Computed values

We ran HSE06@PBE on the (100) surface of Ga3Al2As5 [Imm2] (6.1 Å film) and found that its theoretical minimum direct band gap is 1.189 eV. When Al0.40Ga0.60As (alloy, F-43m) is measured, the band gap is 1.92 eV (film, 296 K, band-edge photoluminescence peak energy, composition by AES).
We ran GGA-PBEsol on Bi₂O₂Se(1 0 0) surface [I4/mmm] (7.7 Å thick layer) and found that its surface formation energy is 0.6 J/m².